First-principles data

Q: What does DFT-r2SCAN give for Ni4Sn2Y (I4/mcm, no. 140)?
A: The per-atom electron population of the occupied Y(4d) states is 2.1, the EF-referenced center of mass of the occupied Y 4d partial DOS is -2.63 eV, the per-atom electron population of the occupied Ni(3d) states is 8.9, the EF-referenced center of mass of the occupied Ni 3d partial DOS is -1.83 eV, the per-atom electron population of the occupied Sn(5s) states is 1.4 and the EF-referenced center of mass of the occupied Sn 5s partial DOS is -8.40 eV.

Q: What does DFT-r2SCAN give for CoSb3Sm (Pbcm, no. 57)?
A: The per-atom electron population of the occupied Sm(5d) states is 2.3, the EF-referenced center of mass of the occupied Sm 5d partial DOS is -2.75 eV, the per-atom electron population of the occupied Co(3d) states is 8.1, the EF-referenced center of mass of the occupied Co 3d partial DOS is -1.69 eV, the per-atom electron population of the occupied Sb(5s) states is 1.6 and the EF-referenced center of mass of the occupied Sb 5s partial DOS is -9.60 eV.

Task: estimate the r²SCAN+rVV10 result for Br3Cl3INb3S (P3m1, no. 156).
Answer: per-atom electron population of the occupied Nb(4d) states 4.0, occupied Nb 4d band centre relative to the VBM -2.63 eV, per-atom electron population of the occupied S(3p) states 4.3, occupied S 3p band centre relative to the VBM -3.00 eV, per-atom electron population of the occupied I(5p) states 5.2 and occupied I 5p band centre relative to the VBM -2.63 eV

Task: estimate the DFT-r2SCAN result for Eu2InTl3 (P3m1, no. 156).
Answer: per-atom electron population of the occupied Tl(6p) states 1.9, EF-referenced center of mass of the occupied Tl 6p partial DOS -2.54 eV, per-atom electron population of the occupied In(5s) states 1.0, EF-referenced center of mass of the occupied In 5s partial DOS -5.85 eV, per-atom electron population of the occupied In(5p) states 1.9 and EF-referenced center of mass of the occupied In 5p partial DOS -2.68 eV

Q: What does DFT-r2SCAN give for Al6GaZn (P4/mmm, no. 123)?
A: The per-atom electron population of the occupied Al(3p) states is 2.1 and the EF-referenced center of mass of the occupied Al 3p partial DOS is -4.64 eV.

Task: estimate the r²SCAN+U result for CuO7P2Zn (P-1, no. 2).
Answer: per-atom electron population of the occupied Cu(3d) states 9.2, occupied Cu 3d band centre relative to the VBM -3.00 eV, per-atom electron population of the occupied Zn(3d) states 10, occupied Zn 3d band centre relative to the VBM -4.11 eV, per-atom electron population of the occupied P(3p) states 1.1 and occupied P 3p band centre relative to the VBM -5.57 eV

Q: What does DFT-r2SCAN give for Cu3O6V (Cmc21, no. 36)?
A: The per-atom electron population of the occupied Cu(3d) states is 9.1, the occupied Cu 3d band centre relative to the VBM is -2.54 eV, the per-atom electron population of the occupied V(3d) states is 3.0, the occupied V 3d band centre relative to the VBM is -3.85 eV, the per-atom electron population of the occupied O(2p) states is 4.9 and the occupied O 2p band centre relative to the VBM is -3.36 eV.

Task: estimate the DFT-r2SCAN result for Nd2Mo4O15 (P-1).
Answer: per-atom electron population of the occupied Nd(5d) states 1.1, occupied Nd 5d band centre relative to the VBM -2.74 eV, per-atom electron population of the occupied Mo(4d) states 3.4, occupied Mo 4d band centre relative to the VBM -3.59 eV, per-atom electron population of the occupied O(2p) states 4.7 and occupied O 2p band centre relative to the VBM -1.89 eV